Computed values

PBE+D3 run on CsAgF3 perovskite, chlorine on the fluorine site (6-fold site), 16.7% Cl finished: near-Fermi-level density of states (DOS, window half-width ≈ 0.4 eV) = 0.180 states/eV per atom
PBEsol run on rhombohedral Hf2Zr2N3 in #160 (remark: doubtful) finished: near-Fermi-level density of states (DOS, window half-width ≈ 0.4 eV) = 0.434 states/eV per atom
PW91 run on orthorhombic Pt3SiGe in #63 finished: near-Fermi-level density of states (DOS, window half-width ≈ 0.4 eV) = 0.365 states/eV per atom
TPSS run on YLuB4C4 in P4/m finished: near-Fermi-level density of states (DOS, window half-width ≈ 0.4 eV) = 0.159 states/eV per atom
PBE run on orthorhombic ordered Hf0.5Ti0.5GeSi in #22 finished: near-Fermi-level density of states (DOS, window half-width ≈ 0.4 eV) = 0.355 states/eV per atom
LDA run on orthorhombic ordered TaW0.5Mo0.5S4 in #25, chlorine on the sulfur site (next to 1 Mo and 2 Ta), 6.25% Cl finished: near-Fermi-level density of states (DOS, window half-width ≈ 0.4 eV) = 0.331 states/eV per atom
r2SCAN+SOC run on trigonal ordered Sn0.5Ge0.25Si0.25 in #156, bismuth on the tin site (next to 4 Ge), 1 in 16 finished: near-Fermi-level density of states (DOS, window half-width ≈ 0.4 eV) = 0.171 states/eV per atom
PBEsol run on Pt3Hg in Pm-3m, Ga substituting for Hg, 1 in 8 finished: near-Fermi-level density of states (DOS, window half-width ≈ 0.4 eV) = 0.864 states/eV per atom
PBE+SOC run on monoclinic Si6C5Ge in #8 finished: near-Fermi-level density of states (DOS, window half-width ≈ 0.4 eV) = 0.104 states/eV per atom
TPSS run on rock-salt hafnium nitride in #225, neutral nitrogen-site vacancy, 32-atom cell finished: near-Fermi-level density of states (DOS, window half-width ≈ 0.4 eV) = 0.319 states/eV per atom
r2SCAN+rVV10 run on tetragonal ordered Hf0.25Zr0.75C in #139 finished: near-Fermi-level density of states (DOS, window half-width ≈ 0.4 eV) = 0.135 states/eV per atom
r2SCAN run on tetragonal Hf3NbO8 in #121, neutral oxygen-site vacancy (4-fold site), 24-atom cell (remark: doubtful) finished: near-Fermi-level density of states (DOS, window half-width ≈ 0.4 eV) = 0.317 states/eV per atom
vdW-DF-cx run on trigonal Mn2P2As3Br3 in #157 finished: near-Fermi-level density of states (DOS, window half-width ≈ 0.4 eV) = 0.238 states/eV per atom, degree of spin polarisation around EF = 23.42 %, maximum local spin moment = 4.064 μ_B
PBEsol run on tetragonal TaIrCo2 in #123 finished: near-Fermi-level density of states (DOS, window half-width ≈ 0.4 eV) = 0.835 states/eV per atom
LAK run on cubic Laves phase ZrV2 finished: near-Fermi-level density of states (DOS, window half-width ≈ 0.4 eV) = 1.880 states/eV per atom
LDA run on Mo5Ge3 in I4/mcm, As substituting for Ge (next to 2 Ge and 8 Mo), 8.33% As finished: near-Fermi-level density of states (DOS, window half-width ≈ 0.4 eV) = 0.644 states/eV per atom